PbCd4Se2Te3 in I-4m2; AM05; calculated band gap E_g: 0.77 eV
Ge3Cl8 in F-43c, at 6 GPa; rVV10; CBM effective mass: 1.16 m_0
GaScB2N4 in I-4m2; PET-OMAD-S (machine-learned potential) (remark: doubtful: it relaxed to a cell whose proportions differ from the given one's by over 8%); cell volume per atom: 9.5 Å^3/atom
Ni2Cu4Al9 in P-3m1, at 15 GPa; WC; mean density of states in a window of roughly ±0.4 eV centred on E_F: 0.214 states/eV per atom